compound; space group; functional; remark; reciprocal of the direction-averaged inverse hole effective mass [m_e]
LaAlP₂O₆; R3̄m; DFT-PBEsol; doubtful; 1.825
Hg₂Sn₂S₃Te; Cm; DFT-r2SCAN; doubtful: the gap is so narrow that the bands may be inverted; 0.463
lead thiosilicate (Pb₂SiS₄); P2₁/m; DFT-PBEsol; doubtful: two programs disagree under PBEsol; 0.544
C12H12S4; P21/c; r²SCAN+D4; -; 0.859